crystal	symmetry	case	method	result
Sn2HfTe6	P-3m1	-1% biaxial strain in the (0001) plane	DFT-LDA	N(E) within ~0.2 eV of E_F 0.381 states/eV per atom
AlRu3Mo2	Cmmm	on the lattice of Nb2Ru3Al	DFT (PBEsol)	N(E) within ~0.2 eV of E_F 0.924 states/eV per atom; free-carrier plasma energy averaged over all directions 4.889 eV; (ρλ)_avg over directions 8.381 10⁻¹⁶ Ω m²
Al2InW	I4/mmm	-	WC	N(E) within ~0.2 eV of E_F 0.751 states/eV per atom; mean Fermi speed 2.644 10⁵ m/s
Pd7Sr	Fm-3m	-	DFT (PBEsol)	N(E) within ~0.2 eV of E_F 1.395 states/eV per atom; shear modulus (VRH average) 45.60 GPa; isotropic Young's modulus in the Voigt–Reuss–Hill (VRH) scheme 124.2 GPa; c11 183.8 GPa; c12 131.6 GPa; c44 66.22 GPa
WNb	Cmmm	-	DFT (PBEsol)	N(E) within ~0.2 eV of E_F 0.626 states/eV per atom; mean Fermi speed 7.570 10⁵ m/s; free-carrier plasma energy averaged over all directions 8.178 eV; (ρλ)_avg over directions 6.702 10⁻¹⁶ Ω m²
LiHf	P4/nmm	-	AM05	N(E) within ~0.2 eV of E_F 0.604 states/eV per atom
W5Ta2	I4/mmm	-	LAK	N(E) within ~0.2 eV of E_F 0.360 states/eV per atom
diamond cubic elemental tin	-	+4.5% biaxial strain in the (001) plane, other dimensions held	WC	N(E) within ~0.2 eV of E_F 0.136 states/eV per atom